- beta-Si3N4, V_N defect, on N bonded to 3 Si at 1.74 Å on average, magnetization 0 μB per cell at charge -1 and 1 μB per cell at charge -2, not the lowest-energy form at charge -2: HISS (remark: this method missed its lab check) transition level ε(2-/-) measured from the VBM 5.70 eV, transition level ε(2-/-) measured down from the CBM 0.93 eV
- a-InGaZnO (In:Ga:Zn = 1:1:4), Ga atom (bonded to 5 O; 3.72 Å from the defect) at an O vacancy (charge +2; the missing O was bonded to 1 In and 3 Zn; nearest metals Zn at 2.0 Å, Zn at 2.3 Å, In at 2.4 Å, Zn at 2.6 Å and Zn at 3.3 Å): HSE06 on r2SCAN geometries (remark: such values missed their lab check; a learned potential made the glass) ⁷¹Ga C_Q -13.5 MHz
- AlN (space group P63mc), ordered alloy with Sc on 1 of 8 Al sites, wurtzite structure, neutral Al7ScN8 cell of symmetry P3m1, in tension along [0001], other stresses relaxed: r2SCAN (remark: not checked against measurements; earlier instabilities weren't tested) ideal tensile strength (ITS, first local maximum in true stress) 36.4 GPa, engineering tensile strain at peak stress 15.6 %, relative change in ideal tensile strength (ITS) compared with the undoped material -14.7 %
- elementary step CH3C(ads) → CH3(ads) + C(ads) on tetragonal WSi2(112) with Si termination: rev-vdW-DF2 (remark: not checked against measurements; the surface itself rearranges) energy change of the surface reaction, each species adsorbed on its own 0.36 eV
- SiO2-covered Si(001) strained by 1.5% in biaxial compression, O atom (bonded to 2 Si at 1.61 Å with an angle of 142°; 5.8 Å into the amorphous SiO2 from the interface) in a stack: HSE06 ΔSCF (remark: atoms' shifts narrowly missed their lab check; one small model of the interface) ΔEB(O 1s) referenced to the average line position inside the a-SiO2 layer -0.05 eV
- amorphous TiSi2O6, reaction Ti-O + H2O → Ti-OH + H-O of one molecule with one Ti-O bond, at one 1.8 Å bond picked as typical, with the attacked Ti bonded to 5 O, and the leaving O to 1 Si and 1 Ti at an angle of 123° to the bond: PBE0-D3(BJ) on r2SCAN+rVV10 geometries (remark: the same calculation in r2SCAN+rVV10 missed its lab check on reaction energies; a learned potential made the glass; other bonds change too; the search is unsure in glasses with a metal; the attacked bond doesn't fully break) product-state energy with the free molecule plus empty glass as the zero of energy (negative = more stable) 0.01 eV
- gas-phase ion-pair formation e⁻ + Si(O)Me2 → Si(O)Me⁻ + CH3⁺ + e⁻: ωB97M-V//ωB97X-D3(BJ) (remark: not checked against measurements) thermochemical threshold Eth(0 K) 11.48 eV
- C (space group Fd-3m, no. 227), 30° Shockley partial dislocation, Burgers vector 1/6⟨112⟩, line along ⟨110⟩, glide plane (111), core structure: shuffle set, without the glide set's core column, dipole array with cores 12 Å apart: HSE06 on r2SCAN geometries (remark: not checked against measurements) E_core + Eel + ESF per unit length of dislocation 2.933 eV/Å
- Al(N(CH3)2)3Br(ads) on aluminum-terminated γ-TiAl(110): rev-vdW-DF2 (remark: this method missed its lab check) energy of formation from Al(s), HBr(g), CH4(g), NH3(g) and H2(g) 0.83 eV
- CaF2 (space group Fm-3m), O on F's site next to interstitial H, in its lowest form at each charge: HSE06 (remark: the supercell may bias an open shell's anisotropy; not checked against measurements) ΔEf (q = +1, EF = E_VBM) at a hydrostatic volume change ΔV/V0 = -1.5% 61 meV, ΔEf (q = +1, EF = E_VBM) at a hydrostatic volume change ΔV/V0 = +1.5% -61 meV, formation energy shift for q = +1 at EF = EV under -2% in-plane biaxial strain on (001), energetically preferred orientation 87 meV, formation energy shift for q = +1 at EF = EV under +2% in-plane biaxial strain on (001), energetically preferred orientation -79 meV, strain-induced shift in formation energy for the lowest-energy defect orientation, uniaxial stress along [110], -1% strain, q = +1, EF = E_VBM -11 meV, strain-induced shift in formation energy for the lowest-energy defect orientation, uniaxial stress along [110], +1% strain, q = +1, EF = E_VBM -40 meV
- La-substituted wurtzite AlN (8.33% of all cation sites) with neighboring c-plane cation layers filled one by one, stress: 0, cell: Al44La4N48, polarization reversal path: lowest found without constraints, formula units switched: 48: HSE06 on r2SCAN+rVV10 geometries (remark: not checked against measurements) polarization reversal barrier 66.1 meV per formula unit
- Si-O bond breaking by HF(aq) plus H3O⁺(aq) in SiO2 modeled as a Si(OH)3-OSiF3 cluster, reactants plus 3 explicit H2O, preformed etchant complex conc. 1 M, associative mechanism: r2SCAN-D4/SMD//B3LYP-D4 (remark: this method missed its lab check) ΔG of the reactant complex vs. separated reactants (25 °C) 26.0 kJ mol⁻¹, relative Gibbs energy of TS1 (Si-F bond forming and H transfer, 25 °C, separated reactants taken as zero) 44.7 kJ mol⁻¹, Gibbs free energy of the intermediate (adduct) relative to the separated reactants at 25 °C 18.8 kJ mol⁻¹, G(TS2) − G(separated reactants) for Si–O bond breaking with H transfer at 25 °C 37.6 kJ mol⁻¹, Gibbs energy ΔG of the post-reactive complex relative to the reactants at infinite separation (25 °C) 13.3 kJ mol⁻¹
- GeSi3 (space group P-4m2), Li on Ge's site, an ordered alloy: HSE06 (remark: a charge may not be stable; this method missed its lab check on levels) zero-phonon line (ZPL) for hole capture at q = -1 0.50 eV
- detachment of one carbon atom from a C4* star to form CCC* and C* on RuAl(100) with Al termination, star-C4: three bare carbon atoms around a fourth: r2SCAN+rVV10//rev-vdW-DF2 (remark: the same calculation in rev-vdW-DF2 missed its lab check) activation energy from the adsorbed reactant 0.37 eV
- Fe substitutional at the W site of freestanding single-layer 2H-WSe2: HSE06 (remark: a charge is only barely stable; such values missed their lab check) transition level ε(0/+) measured from the VBM 0.02 eV, transition level ε(0/+) measured down from the CBM 2.06 eV, (+1/0) charge transition level relative to the vacuum level -5.45 eV
- isobutane adsorbed on α-cristobalite SiO2(101) with 4.9 single silanols per nm², adsorbed without dissociation, 0.61/nm²: r2SCAN+rVV10 sum of the net atomic Bader charges over the adsorbate 0.01 e, adsorption-induced vacuum level shift -0.02 eV
- anatase-type TiO2 with Sn occupying 5 of the Ti sites in 8 formula units, SG P2, 1 SQS cell, unstressed, ideal-anatase axes a ≤ b: LDA (remark: not checked against measurements) unit-cell edge length a 3.865 Å, lattice parameter b 3.865 Å, lattice parameter c 10.114 Å, cell volume per formula unit 37.78 Å^3, largest cell-angle deviation Δθ_max from 90° 0.2 deg
- polar o-Hf0.5Zr0.5O2 with 12.5% of the cations replaced by Al and 3.12% of the O sites left vacant as compensation, stress-free, Hf14Zr14Al4O62 SQS supercell, one configuration: r2SCAN+rVV10 (remark: the polar phase is strongly distorted; a more distorted form of the stress-free polar phase is lower) ρ 7.698 g/cc, effective phonon frequency of the polar modes 252 1/cm
- reaction Al(Me-amd)(CH3)* → Al(CH3)* + Me-amd* on Cu(111), Me-amd: N,N'-dimethylacetamidinate: RPBE//rev-vdW-DF2 activation energy from the adsorbed reactant 1.46 eV
- an adlayer of OH on Mo/N-terminated β-Mo2N(001), 1.08 nm² cell: rev-vdW-DF2 (remark: not checked against measurements) E_f per adsorbate at 0.9 nm⁻² (average, referenced to H2O(g) and H2(g)) -1.01 eV, E_f per adsorbate at 3.7 nm⁻² (average, referenced to H2O(g) and H2(g)) -1.21 eV, E_f per adsorbate at 5.6 nm⁻² (average, referenced to H2O(g) and H2(g)) -1.19 eV, E_f per adsorbate at 7.4 nm⁻² (average, referenced to H2O(g) and H2(g)) -1.17 eV, E_f per adsorbate at 9.3 nm⁻² (average, referenced to H2O(g) and H2(g)) -1.16 eV, E_f per adsorbate at 11.1 nm⁻² (average, referenced to H2O(g) and H2(g)) -1.12 eV
- gas-phase ion-pair formation e⁻ + Ti(OMe)4 → Ti(OMe)3⁺ + OCH3⁻ + e⁻: B2GP-PLYP-D3(BJ)//ωB97X-D3(BJ) (remark: not checked against measurements) thermochemical threshold Eth(0 K) 9.05 eV
- amorphous Al2O3 between TiN(001) electrodes with 5.2 more O per nm², N atom (bonded to 6 Ti at 2.10 to 2.15 Å; 3.0 Å from the defect's centre; 2.2 Å into the electrode from the electrode's outer plane) at an N vacancy (4.3 Å into the electrode from the electrode's outer plane) in a stack: PBEsol ΔSCF on r2SCAN geometries (remark: atoms' shifts narrowly missed their lab check; one small model of the interface; the stack has a lower, rebuilt form) N 1s CEBE (zero at EF, scale calibrated to one measured line) 397.35 eV, N 1s XPS peak shift on the binding-energy scale, measured from the mean position inside the defect-free electrode -0.15 eV, nitrogen 1s chemical shift excluding final-state screening, referred to the average photoemission line inside the electrode when the defect is not present -0.13 eV, final-state contribution to the N 1s core-level shift relative to the mean line inside the electrode without the defect -0.02 eV
- bare surface of amorphous InGaZnO4, reaction AlMe3 → AlMe2* + Me* (dissociative adsorption), in-plane supercell area of 1.16 nm²: r2SCAN+rVV10 (remark: one patch of a glass that a learned potential made) ΔE_ZPE for reactant adsorption before reaction 0.08 eV, zero-point correction to the reaction energy (from the separated reactants to the product) 0.09 eV
- reaction MoHCl2⁺(g) → MoCl2(g) + H⁺(g): ωB97M-V//ωB97X-D3(BJ) (remark: not checked against measurements) dissociation energy at 0 K 7.08 eV